Simulation summary

Calculations on TiO2 in P42/mnm (rutile-type structure, in shear on (110) along [001], other stresses relaxed) with r²SCAN yield a strain normal to the plane (at 1.4% shear strain) of 0.0 %.
Calculations on a tellurium-on-selenium substitution (Te_Se) in rock-salt lead selenide (with the pure elements as reservoirs) with HSE06 (remark: not checked against measurements) yield a formation energy with Fermi level in mid gap of 0.47 eV, a most stable charge with Fermi level in mid gap of 0.00 e and a formation energy with Fermi level at valence band top (charge 0) of 0.47 eV.
Calculations on H2O adsorbed on Al-terminated D023-ZrAl3(110) with rev-vdW-DF2 yield a shortest bond from adsorbate O to surface Al of 2.06 Å and a longest O-H bond length within the adsorbate of 0.99 Å.
With DD-r2SCAN, we obtain for a gold-on-zinc substitution (Au_Zn) in zinc-blende ZnSe (net spin 2 μB at charge +1 and 1 μB at charge 0) (remark: from an extrapolated curve; such values missed their lab check) a relaxation energy (charge +1, from the geometry of charge 0) of 0.21 eV and a Huang Rhys factor (charge +1, from the geometry of charge 0) of 25.
With r2SCAN+rVV10, we obtain for an N dangling bond (backed by three Ga) near the interface of Al2O3 on GaN(0001) (1.0 Å into the GaN from interface 2, the N face, (000-1), of GaN against Al2O3, total charge 0, reaction: N-H + H′2 → N-H′ + HH′) (remark: one path at one site in one model; not checked against measurements) a forward barrier of 3.09 eV, a reverse barrier of 3.09 eV and a reaction energy (final less initial state) of 0.00 eV.
With LAK on r2SCAN geometries, we obtain for an O atom (bonded to 2 In and 2 Ga; 2.99 Å from the defect) at an O vacancy holding two H (charge 0; as two H on metals; the missing O was bonded to 1 In, 1 Ga and 2 Zn; nearest metals Zn at 1.9 Å, Zn at 2.0 Å, In at 2.2 Å, Ga at 2.3 Å and Ga at 3.6 Å) in amorphous In-Ga-Zn oxide (In:Ga:Zn = 1:4:1) (remark: such values missed their lab check; a learned potential made the glass; includes a lasting rearrangement of the glass) a quadrupole coupling C_Q of ¹⁷O of -2.68 MHz.
Calculations on NbN (niobium nitride) in Fm-3m, no. 225 (in shear on (110) along [001], other stresses relaxed) with RPBE (remark: the same calculation in r2SCAN missed its lab check; in r2SCAN the structure is unstable, or nearly so, even before it's strained; another distortion may set in much earlier; earlier instabilities weren't tested) yield an ideal shear strength (first peak of the true stress) of 53.6 GPa.
Calculations on gaseous V(C2H5)Cl3 with ωB97M-V//ωB97X-D3(BJ) yield a ground-state spin multiplicity of 2.
With r2SCAN+rVV10//rev-vdW-DF2, we obtain for the surface step SiCl3OC(CH3)(CHC(CH3)(O))* → acac* + SiCl3* on the Co/Si-terminated CoSi2(110) surface (acac: acetylacetonate) (remark: the same calculation in rev-vdW-DF2 missed its lab check; only an estimate, as no saddle converged) an energy of the transition state relative to the gas-phase reactant of -1.68 eV.
Calculations on HfS2 (P-3m1) with Ta replacing 11.1% of the Hf atoms, i.e. 1.7×10²¹ Ta atoms per cm³ (bulk layered crystal, periodic array of neutral dopants, at the undoped r2SCAN+rVV10 lattice, no spin-orbit coupling) with LAK on r2SCAN+rVV10 geometries (remark: the same calculation in HSE06 missed its lab check; the mass is rough, as the band is strongly mixed) yield an optical effective mass of the electrons of 0.785 m_e and a unscreened plasma energy of 1.71 eV.
Calculations on Ge migration by the vacancy mechanism in ScAl in Pm-3m (on Al's site, paired with a vacancy of Al) with RPBE on r2SCAN geometries (remark: not checked against measurements; the whole cell distorts, so it may depend on the cell's size; an upper bound; activation energies built on it missed their lab check) yield a migration barrier (in all three dimensions) of 2.45 eV and a top of the highest hop in which the guest moves (above the lowest guest-vacancy pair) of 1.86 eV.
Calculations on an O atom (neighbours Zn at 1.95 Å (which has 4 O), Zn at 1.98 Å (4 O), In at 2.09 Å (5 O), In at 2.21 Å (5 O)) in amorphous In-Zn oxide (In:Zn = 1:2) (defect-free, quenched sample 3) with r²SCAN (remark: not checked against measurements; a learned potential made the glass) yield an initial-state O 1s binding-energy shift (relative to its element's mean in the defect-free film) of 0.04 eV.
Calculations on Mn-substituted 2H-MoSe2 (P63/mmc, 4.17% of Mo replaced, N_Mn = 6.7×10²⁰ cm⁻³) (bulk layered crystal, periodic array of neutral dopants, at the undoped r2SCAN+rVV10 lattice, site symmetry mm2, no spin-orbit coupling) with r2SCAN on r2SCAN+rVV10 geometries (remark: not checked against measurements; another form is close in energy, and other methods may prefer it; the valence band edge is ill-defined) yield a computed mean energy of the lowest majority-spin impurity band in the gap (above the valence band edge) of 0.20 eV, a computed bottom of the lowest majority-spin impurity band in the gap (above the valence band edge) of 0.13 eV, a computed top of the lowest majority-spin impurity band in the gap (above the valence band edge) of 0.23 eV, a filling of the lowest majority-spin impurity band in the gap of 100 %, a share on Mn of the lowest majority-spin impurity band in the gap of 10 % and a share on Mn's neighbors of the lowest majority-spin impurity band in the gap of 13 %.
Calculations on one S atom on free-standing monolayer h-BN with a vacancy cluster of one N and its three nearest neighbours with rev-vdW-DF2 on r2SCAN+rVV10 geometries (remark: barely checked against measurements; bonds of the sheet break open) yield an energy relative to an adatom on the pristine sheet (at its deepest site) of -4.82 eV.
With r²SCAN, we obtain for Ni on N's site in Ta5N6 in P63/mcm (remark: not checked against measurements; the ideal crystal is unstable in this method) a solution energy (against bulk Ni and N2) of 3.12 eV.
With ωB97X-D3(BJ), we obtain for gaseous Nb(iPr)Cl4⁺ (doublet, cation of: tetrachloro(isopropyl)niobium) a zero-point energy of 2.665 eV.
With harmonic transition-state theory on r2SCAN+rVV10//rev-vdW-DF2, we obtain for the SiH2Cl2* → SiH2Cl* + Cl* step on CsCl-type RuSi(110) with Ru/Si termination and a CO precoverage of 6.2 nm⁻² (0.97 nm² cell) (remark: the same calculation in rev-vdW-DF2 missed its lab check on clean surfaces' barriers) a log10 of the forward rate constant in s⁻¹ (200 °C) of 1.8, a log10 of the forward rate constant in s⁻¹ (300 °C) of 3.7, a log10 of the forward rate constant in s⁻¹ (400 °C) of 5.0 and a log10 of the reaction probability per collision from the gas (300 °C, if the layer doesn't block it) of -2.2.
With HSE06, we obtain for F on C's site next to Sc on Si's site in 4H-SiC in P63mc (4H polytype, charge -1, spin 1/2, on the hexagonal site of Si and the quasi-cubic site of C, about Cs symmetry, nucleus: Sc with 1 F at 2.02 Å and 3 C at 2.13 to 2.17 Å, part of the defect and with the most spin) a net spin on the atom (in its Voronoi cell) of 0.212 electrons, a net s spin on the atom (in its PAW sphere) of 0.004 electrons, a net p spin on the atom (in its PAW sphere) of 0.028 electrons and a net d spin on the atom (in its PAW sphere) of 0.134 electrons.
With PBEsol ΔSCF on r2SCAN+rVV10 geometries, we obtain for a C atom (bonded to H and 2 C, and to Ge of the surface) of intact adsorbed Pt(MeCp)Me3 on Ge(100)-p(2×2) (clean, buckled dimers) (coverage 0.78 per nm²) (remark: not checked against measurements; partly dissociated, with a bond stretched by over 18%; at best metastable, as a reacted form is lower) a core-level C 1s binding-energy shift (relative to C bonded to H, 2 C and Pt in gaseous Pt(MeCp)Me3, 1.41, 1.43 and 2.33 Å from its heavy neighbours) of -1.13 eV.
Calculations on gaseous Co(acac)(C4H6) (name: (acetylacetonato)(butadiene)cobalt) with PBE0-D3(BJ)//ωB97X-D3(BJ) (remark: not checked against measurements) yield a vertical ionization energy of 7.09 eV.
With HSE06, we obtain for a platinum-on-gallium substitution (Pt_Ga) in ordered Ga0.25Al0.75P in P-43m, no. 215 (an ordered alloy) a distance from the Pt atom to its nearest neighbour, P (charge +1) of 2.32 Å, a displacement of the Pt atom from the lattice site (charge +1) of 0.14 Å, a distance from the Pt atom to its nearest neighbour, P (charge 0) of 2.36 Å, a displacement of the Pt atom from the lattice site (charge 0) of 0.00 Å, a distance from the Pt atom to its nearest neighbour, P (charge -1) of 2.35 Å and a displacement of the Pt atom from the lattice site (charge -1) of 0.16 Å.
With ωB97M-V/SMD//B3LYP-D4, we obtain for Ge-O bond breaking by OH⁻(aq) in GeO modeled as a Ge(OH)-OGeOH cluster (3 further explicit waters, etchant at 1 mol/L, an alternative to the lowest path found, associative path) (remark: this method missed its lab check; rough, as a constrained structure stands in for a saddle) a Gibbs energy barrier at 25 °C (largest rise from the reactants or any minimum reached first) of 78.8 kJ/mol.
Calculations on an N atom (in N2, which has no bond to the surface; bonded to N; one of 2 alike) of reacted N2O (split into N2 (with no bond to the surface) and O (on Si)) on uncovered (100) face of Si0.5Ge0.5, reconstructed into asymmetric dimers with primitive (2×2) periodicity (coverage 0.82 per nm²) with r2SCAN ΔSCF on r2SCAN+rVV10 geometries (remark: not checked against measurements; one random arrangement of the alloy; other products may be lower; less sure, as electrons probably drifted into a level that the hole pulls down; a charge-transfer final state, so the main line may lie higher) yield a core-level N 1s binding-energy shift (relative to N bonded to N in gaseous N2O) of -2.60 eV and a final-state (screening) part of the N 1s shift (relative to N bonded to N in gaseous N2O) of -2.87 eV.
Calculations on an isolated Ti adatom on Al(111) under 3% biaxial tensile strain with transition-state theory on r2SCAN+rVV10 (remark: not checked against measurements; the prefactor is assumed, and may be tenfold off) yield a rate per path of exchange with a surface atom (25 °C) of 3700 s⁻¹, a rate per path of exchange with a surface atom (100 °C) of 230000 s⁻¹, a rate per path of exchange with a surface atom (250 °C) of 2.7e+07 s⁻¹ and a rate per path of exchange with a surface atom (400 °C) of 3.7e+08 s⁻¹.
Calculations on the aqueous reaction SiF3(C≡CH) + H2O → C2H2 + SiF3(OH) (undissociated molecules at 1 mol/L in pure water, no explicit solvent) with PBE0-D3(BJ)/SMD//B3LYP-D4 (remark: checked against only a few measurements) yield a Gibbs energy of reaction at 25 °C of -67.5 kJ/mol.
Calculations on MeOH adsorbed on GaN(10-10), with one F on each top Ga and one H on each top N (coverage 1.01 per nm², intact) with r2SCAN+rVV10 yield a shortest hydrogen bond (N-H···O, from the surface's H to the acceptor) of 2.04 Å, a largest change in C-O bond length on adsorption of 0.014 Å, a largest change in O-H bond length on adsorption of 0.007 Å and a largest change in C-H bond length on adsorption of -0.003 Å.
With RPBE//r2SCAN+rVV10, we obtain for the reaction O-AlEt2* + H2O → O-AlEt(OH)* + C2H6 (co-reactant's ligand exchange; following O-H* + AlEt3 → O-AlEt2* + C2H6; the grafted Al is bonded to two O of the surface) on monoclinic ZrO2(-111) hydroxylated to 4.5 bridging OH/nm² (1.33 nm² cell) (remark: r2SCAN+rVV10 missed its lab check on barriers; a higher saddle may lie on the way; a lower path may exist; other bonds change too; the barrier may be largely the molecule's release from another site) a reverse barrier (from the adsorbed products) of 2.78 eV.
With PBEsol ΔSCF on r2SCAN+rVV10 geometries, we obtain for an N atom (bonded to 2 C and Hf, and to Hf of the surface; one of 2 alike) of intact adsorbed Hf(NMe2)4 on monoclinic HfO2(001) after fluorination, with 7.6 F atoms/nm² in bridge sites (coverage 0.95 per nm²) (remark: not checked against measurements; one of several forms of this termination; the surface is metastable, as it has a lower form) a core-level N 1s binding-energy shift (relative to N bonded to 2 C and Hf in gaseous Hf(NMe2)4) of 0.58 eV.
Calculations on the reaction CBr4(g) → CBr3* + Br* (dissociative adsorption; CBr3 goes to the Sb atom and Br to the In atom) at two bonded surface atoms (bare In and bare Sb) on bare InSb(110) (1.80 nm² cell) with transition-state theory on rev-vdW-DF2//r2SCAN+rVV10 (remark: r2SCAN+rVV10 missed its lab check on barriers; its electronic state is in doubt) yield a log10 of the rate of crossing the barrier in s⁻¹ (from the gas at 1 Torr, per free site, 300 °C) of 2.6, a log10 of the rate of crossing the barrier in s⁻¹ (from the gas at 1 Torr, per free site, 400 °C) of 2.6, a log10 of the rate of crossing the barrier in s⁻¹ (from the gas at 1 Torr, per free site, 500 °C) of 2.6, a log10 of the rate constant of crossing the barrier in s⁻¹ (from an intermediate, 300 °C) of 7.0, a log10 of the rate constant of crossing the barrier in s⁻¹ (from an intermediate, 400 °C) of 7.8 and a log10 of the rate constant of crossing the barrier in s⁻¹ (from an intermediate, 500 °C) of 8.4.
Calculations on the gallium-aluminum pair (Ga_Ge–Al_Ge) in rutile germanium dioxide (charge 0, spin 1, about Cs symmetry) with PBEsol on HSE06 geometries (remark: not a gapped ground state in this method) yield a net spin on all the Al atoms of -0.01 electrons, a net spin on all the Ga atoms of -0.01 electrons, a net spin on all the Ge atoms of -0.05 electrons and a net spin on all the O atoms of 2.06 electrons.
Calculations on an O atom (neighbours Zn at 1.95 Å (which has 4 O), Zn at 2.14 Å (4 O), In at 2.16 Å (5 O), In at 2.25 Å (5 O); 2.63 Å from the defect) at an O vacancy (charge 0; the missing O was bonded to 1 In and 3 Zn; nearest metals In at 1.7 Å, Zn at 2.0 Å, Zn at 2.3 Å, Zn at 2.5 Å and Zn at 3.4 Å) in amorphous multicomponent oxide with In, Ga and Zn cations in a mole ratio of 3:1:2 with r2SCAN with half a core hole (remark: such values missed their lab check; a learned potential made the glass; it may ionize in a larger cell) yield a shift of the onset of the O K-edge absorption (relative to the same atom without the defect) of -0.01 eV and a shift of the centroid of the O K-edge absorption (relative to the same atom without the defect) of 0.02 eV.
With r²SCAN, we obtain for a Ga atom (bonded to 4 O; 3.85 Å from the defect) at an O vacancy (charge 0; the missing O was bonded to 4 Ga; nearest metals Ga at 2.0 Å, Ga at 2.1 Å, Ga at 2.3 Å, Ga at 2.3 Å and Ga at 3.1 Å) in Ga2O3 with an amorphous structure (remark: not checked against measurements; a learned potential made the glass; with the core hole its sign may differ) an initial-state Ga 1s binding-energy shift (relative to its element's mean in the defect-free film) of 0.32 eV and an initial-state Ga 1s binding-energy shift (relative to the same atom without the defect) of -0.02 eV.